RPBE-D3//r2SCAN+rVV10 gives AlMe3 adsorbed on β-Si3N4(0001) with 6.0 F and 6.0 NH per nm² (molecular adsorption, coverage 0.67 nm⁻²) (remark: not checked against measurements; at best metastable, as a reacted form is lower in r2SCAN+rVV10) an adsorption energy (against half a free Al2Me6 molecule) of -0.17 eV.